Calculated properties

With r2SCAN, we obtain for NiRh4 in R-3m a G-modulus of 147 GPa, a modulus of elasticity of 371 GPa, a transverse contraction ratio of 0.26, a crystallographic density D<sub>x</sub> of 11.8 g cm⁻³, a B of 262 GPa and an A<sub>U</sub> of 0.34.
With r2SCAN+rVV10, we obtain for RbAcTe4 in P4/nbm a mean Bader effective charge Q<sub>B</sub> of Rb of 0.79 e, a mean Bader effective charge Q<sub>B</sub> of Ac of 1.87 e and a mean Bader effective charge Q<sub>B</sub> of Te of -0.67 e.
With r2SCAN, we obtain for Gd2Zn17 in R-3m a largest sphere-integrated spin magnetisation of 7.14 μB.
Calculations on WNi<sub>6</sub>Ag in P4/mmm with r2SCAN yield a second-order elastic constant C<sub>11</sub> of 301 GPa, a second-order elastic constant C<sub>12</sub> of 178 GPa, a second-order elastic constant C<sub>13</sub> of 173 GPa, a second-order elastic constant C<sub>33</sub> of 295 GPa, a second-order elastic constant C<sub>44</sub> of 120 GPa and a second-order elastic constant C<sub>66</sub> of 133 GPa.
With r2SCAN+U+rVV10, we obtain for Rb<sub>2</sub>KVCl<sub>6</sub> in C2/m a cell volume per atom of 28.9 Å³/atom.
With r2SCAN+rVV10, we obtain for Ta<sub>3</sub>SeI<sub>7</sub> in P6<sub>3</sub>mc a calculated E<sub>g</sub>^dir (with SOC) of 0.70 eV.
With r2SCAN, we obtain for K<sub>5</sub>InMo<sub>4</sub>O<sub>16</sub> in C2/c an average Bader volume of K of 19.4 Å^3, an average Bader volume of In of 11.8 Å^3, an average Bader volume of Mo of 10.8 Å^3 and an average Bader volume of O of 17.0 Å^3.
Calculations on RbTlSO4 in No. 63 with r2SCAN shifted to the HSE06 gap yield a direct optical absorption onset E<sub>onset</sub> at 1 μm⁻¹ of 4.73 eV, a calculated absorption edge offset above E<sub>g</sub> of 0.04 eV, a direct optical absorption onset E<sub>onset</sub> at 10 μm⁻¹ of 5.88 eV, a direct optical absorption coefficient α at λ = 589 nm of 0.00 per μm and a photovoltaic efficiency limit of a 0.5 μm film from direct optical transitions of 0.0 %.